Simulation summary

formula; functional; remark; work of separation without relaxation [J m⁻²]; interlayer distance [Å]; work function Φ of the contact [eV]; shift of the vacuum level caused by the 2D overlayer [eV]
Mo (111)/1L-PtS2 contact; r2SCAN+rVV10; the sheet didn't stay whole; 3.63; 1.63; 4.03; 1.52
TaSe2/1L-SnO contact; r2SCAN+rVV10; -; 0.247; 3.53; 5.61; -0.415
Hf (10-10)/1L-phosphorene contact; r2SCAN+rVV10; the sheet didn't stay whole; 4.86; 1.77; 3.80; 1.15
Au (100)/1L-WS2 contact; r2SCAN+rVV10; -; 0.654; 2.78; 5.19; -0.492
Re (0001)/1L-PdSe2 contact; r2SCAN+rVV10; the sheet didn't stay whole; 4.00; 2.10; 5.04; 0.186
Mo (111)/1L-TiS3 contact; r2SCAN+rVV10; the sheet didn't stay whole; 5.36; 1.57; 4.09; 0.758
Bi (0001)/1L-HfS2 contact; r2SCAN+rVV10; -; 0.295; 3.16; 4.22; 0.857
As (01-12)/1L-MoTe2 contact; r2SCAN+rVV10; -; 0.360; 3.49; 4.48; -0.107
Ga (010)/1L-arsenene contact; r2SCAN+rVV10; the sheet didn't stay whole; 1.27; 2.39; 4.91; -0.625
Ru (10-11)/1L-MoSi2N4 contact; r2SCAN+rVV10; -; 0.627; 2.51; 5.10; -1.54
Pd (110)/1L-phosphorene contact; r2SCAN+rVV10; the sheet didn't stay whole; 2.75; 1.80; 4.84; -0.169
ZrN (100)/1L-HfS2 contact; r2SCAN+rVV10; -; 1.77; 2.68; 2.15; 2.83
TiS2/1L-MoSe2 contact; r2SCAN+rVV10; -; 0.299; 3.32; 5.94; -0.400
TiN (100)/1L-MoTe2 contact; r2SCAN+rVV10; -; 0.812; 3.04; 2.86; 1.02
TiC (100)/1L-BiOCl contact; r2SCAN+rVV10; -; 0.321; 3.17; 4.63; -0.0679
Ta (100)/1L-MoTe2 contact; r2SCAN+rVV10; the sheet didn't stay whole; 1.97; 2.55; 3.94; 0.307
CuZn (110)/1L-ZrSe3 contact; r2SCAN+rVV10; the sheet didn't stay whole; 1.21; 2.44; 4.81; 0.296
Sn (100)/1L-TiS3 contact; r2SCAN+rVV10; -; 0.429; 3.31; 4.20; 0.770
monolayer WSe2 on Rh(111); r2SCAN+rVV10; -; 1.30; 2.38; 5.19; -0.769
NiSi2 (111)/1L-MoSi2N4 contact; r2SCAN+rVV10; -; 0.318; 3.35; 4.66; -0.307
Co (0001)/1L-GaS contact; r2SCAN+rVV10; -; 0.858; 2.26; 5.09; -0.920
PdTe2/1L-GaS contact; r2SCAN+rVV10; -; 0.224; 3.56; 4.79; -0.138
Ir (111)/1L-PtTe2 contact; r2SCAN+rVV10; -; 1.88; 2.43; 5.62; -0.866
Ti2CCl2/1L-GeS contact; r2SCAN+rVV10; -; 0.276; 3.20; 4.63; 0.105